Computed values

Task: estimate the PET-MAD corrected by r2SCAN, by classical dynamics at 300 K result for zircon-type TaBO₄ (temperature: 1200).
Answer: linear thermal expansion at 300 K in dynamics under a potential corrected by DFT 5.6 10⁻⁶/K

Q: What does PET-OMat corrected by r2SCAN, by classical dynamics at 300 K give for tetragonal SmVO₄ [#141] (temperature: 1200)?
A: The linear thermal expansion at 300 K in dynamics under a potential corrected by DFT is 5.1 10⁻⁶/K.